## Al3 Mn1 Sb3 Se1 [R3m, rhombohedral], anion: Sb
HSE06 hybrid DFT results
energy of hydrolysis to SbH3: -1.46 eV per H₂O